Calculated properties

Formula, Symmetry, Case, Method, δ(Sn) relative to CaSnO3 or SnO2 [mm/s], ΔEQ(Sn) [mm/s], Principal component of the electric field gradient at the tin site [×10²¹ V/m²], EFG asymmetry parameter η at the Sn site
La5PdSn2, #55, Mössbauer signal from 119Sn nuclei, r2SCAN meta-GGA, 1.86, 0.47, -5.14, 0.82